Formula & Symmetry & System & Functional & Remark & E$_{form}$ [eV] \\
\hline
Mn$_{12}$Er & I$\bar{4}$m2 & neutral manganese-site vacancy, 8h position, fractional coordinates 0.25, 0.75, 0.25, under manganese-rich conditions & DFT (r2SCAN) & - & 1.52 \\
SrCo2Ge2 & I4/mmm & neutral Co vacancy, Co-rich & DFT (r2SCAN) & - & 0.74 \\
WCu$_{3}$O$_{6}$ & Pa$\bar{3}$ & neutral copper-site vacancy, μ_Cu at the Cu-rich limit & DFT (r2SCAN) & - & 2.60 \\
AuCsO & I4/mmm & neutral gold-site vacancy, μ_Au at the Au-rich limit & r2SCAN+rVV10 & - & 1.17 \\
Gd$_{3}$ONSe$_{2}$ & C2/m & neutral selenium-site vacancy, 4i site at (0.21, 0, 0.15), Se-rich conditions & DFT (r2SCAN) & - & 4.66 \\
Sc3NiC4 & Immm & neutral C vacancy, C-rich & DFT (r2SCAN) & - & 1.55 \\
Nb$_{3}$Si & I$\bar{4}$ & neutral silicon-site vacancy, μ_Si at the Si-rich limit & DFT (r2SCAN) & - & 4.06 \\
Ir$_{2}$Y$_{3}$Ge$_{3}$ & Cmcm & neutral iridium-site vacancy, μ_Ir at the Ir-rich limit & DFT (r2SCAN) & - & 1.93 \\
Cu$_{2}$YLaO$_{2}$Te$_{2}$ & P4mm & neutral copper-site vacancy, μ_Cu at the Cu-rich limit & DFT (r2SCAN) & - & -0.18 \\
IrLu$_{6}$O$_{12}$ & R$\bar{3}$ & neutral iridium-site vacancy, μ_Ir at the Ir-rich limit & DFT (r2SCAN) & - & 9.10 \\
Al$_{4}$In$_{3}$Sr$_{11}$ & Fm$\bar{3}$m & neutral indium-site vacancy, μ_In at the In-rich limit & DFT (r2SCAN) & - & 1.48 \\
MnP-type NiSi & Pnma & neutral Ni vacancy, Ni-rich & DFT (r2SCAN) & - & 2.09 \\
PHF$_{4}$ & P2$_{1}$/c & neutral hydrogen-site vacancy, μ_H at the H-rich limit & r2SCAN+rVV10 & - & 1.61 \\
CuPt-ordered InAs$_{0.5}$P$_{0.5}$ & - & neutral arsenic-site vacancy, μ_As at the As-rich limit & r2SCAN+rVV10 & - & 2.67 \\
Ta$_{2}$B & I4/mcm & neutral tantalum-site vacancy, μ_Ta at the Ta-rich limit & DFT (r2SCAN) & Another defect let the crystal relax to a form that is 9 meV per atom lower, so the crystal may be unstable, though in a metal so small a gain may come from the sampling of k-points & 4.09 \\
SnMnCo$_{2}$ & Fm$\bar{3}$m & neutral manganese-site vacancy, μ_Mn at the Mn-rich limit & DFT (r2SCAN) & ends as Co on Mn's site beside a vacancy of Co & 1.16 \\
pyrochlore Ir$_{2}$La$_{2}$O$_{7}$ & - & neutral oxygen-site vacancy, Wyckoff site 48f, x = 0.42, y = 0.12, z = 0.12, O-rich chemical potential & DFT (r2SCAN) & - & 4.07 \\
Cd3ZnSe4 & P-43m & neutral Cd vacancy, Cd-rich & r2SCAN+rVV10 & - & 3.71 \\
MnMgLa$_{2}$O$_{6}$ & R$\bar{3}$ & neutral manganese-site vacancy, μ_Mn at the Mn-rich limit & r2SCAN+U & - & 11.08 \\
CuLaO$_{3}$ & Pm$\bar{3}$m & neutral oxygen-site vacancy, μ_O at the O-rich limit & DFT (r2SCAN) & Another defect let the crystal relax to a form that is 16 meV per atom lower, so the crystal is unstable at 0 K, and these numbers are for the undistorted form & 1.20 \\
Ni$_{4}$PrB & P6/mmm & neutral praseodymium-site vacancy, 1b site (0, 0, 0.5), under Pr-rich conditions & DFT (r2SCAN) & - & 2.66 \\
eta-Al$_{2}$NiTi$_{3}$N & - & neutral nitrogen-site vacancy, μ_N at the N-rich limit & DFT (r2SCAN) & - & 4.75 \\
YNi3Al9 & R32 & neutral Y vacancy, Y-rich & DFT (r2SCAN) & - & 3.63 \\
AuPS$_{4}$ & P$\bar{1}$ & neutral sulfur-site vacancy, 2i site at (0.33, 0.97, 0.83), S-rich conditions & r2SCAN+rVV10 & - & 1.41 \\